[MS-PBEl] Ag3 Te1 (space group Pm3̄m, No. 221): density of electronic states g(E) within roughly 0.2 eV on either side of the Fermi level = 0.227 states/eV per atom, Fermi velocity averaged over the Fermi surface = 10.61 10⁵ m/s
[PBEsol+DMFT] I6 Mn1 Rb2 (space group Fm3̄m, No. 225): largest screened d-shell local moment in the paramagnetic phase = 3.761 μ_B, highest instantaneous on-site magnetic moment of the d electrons = 3.927 μ_B
[vdW-DF2] double perovskite In₂MnNiO₆(010) surface, 10.6 Å thick film: total magnetic moment per atom = 0.5 μ_B/atom
[PBEsol] Al5PSb4 (space group I-4), (100) surface, 4.7 Å film: work function Φ = 4.2 eV
[PBEsol] Hf1 N8 Nb2 Ti5 (space group I4/mmm, No. 139), neutral interstitial N, pure-element reservoirs, 32-atom supercell: formation energy E_f = 3.4 eV
[HSE06] Ge2 Mg1 O7 Zr1 (space group C2, No. 5), neutral interstitial O, pure-element reservoirs, 33-atom supercell: formation energy E_f = 2.9 eV
[PBEsol+U] Al1 Fe1 Li2 O4 (space group Pmn2₁, No. 31), O-site S (site 2 of 3), site fraction 1/16: calculated maximum gap around the Fermi energy = 1.949 eV, calculated energy separation between the highest filled and lowest empty states = 1.949 eV
[LDA] Hg4 Se5 Zn1 (space group I4̄m2, No. 119), Zn-site Ag, site fraction 1/5 (remark: doubtful): cell spin magnetic moment = 0.000 μ_B, maximum local spin moment = 0.000 μ_B
[HSE06] LaIn3Bi2 (space group C2/c), (001) surface, 13.8 Å film: calculated bandgap = 0.0 eV
[HSE06] Sc8 Te1(101̄0) surface (space group P6̄2m, No. 189), 21.7 Å thick film (remark: doubtful: it includes the strain energy of another functional's geometry): surface formation energy = 1.4 J m-2
[PET-OMat-S (machine-learned potential)] Al3 Pt1 Ta2 (space group P6₃/mmc, No. 194): ΔHf = -0.6 eV per atom
[HSE06] MnBiSe2I (space group C2/m), Si substituting for Bi, 16.7% Si (remark: not the ground state): cell spin magnetic moment = 29 μ_B, maximum local spin moment = 4.561 μ_B
[HSE06] MgH2OCl2 (space group Pnma), (100) surface, 8.8 Å film: vertical distance between the film's topmost and bottommost nuclei = 8.680 Å, minimum interatomic distance = 0.959 Å
[LDA] Ca3Ir2Si4 (space group C2/m), neutral Ir-on-Si antisite (next to 3 Ir), 27-atom cell, from the pure elements (remark: doubtful: it includes the strain energy of another functional's geometry): formation energy E_f = 2.2 eV
[PET-OMAD-S (machine-learned potential)] Y6Cu2Zn3Ag (space group I4mm): ΔHf = -0.3 eV per atom
[r2SCAN] Cd1 Se5 Sn4(100) surface (space group I4/mmm, No. 139), 8.4 Å thick film: surface formation energy = 0.1 J m-2